{"formula": "Rh₂Pt₃", "sg": "No. 166", "xc": "PET-OMat-S (machine-learned potential)", "shear modulus (VRH average) [GPa]": 77.07, "VRH-averaged elastic modulus E [GPa]": 208.8, "elastic stiffness coefficient c11 [GPa]": 376.4, "elastic stiffness coefficient c12 [GPa]": 187.0, "elastic stiffness coefficient c13 [GPa]": 165.0, "elastic stiffness coefficient c33 [GPa]": 369.4}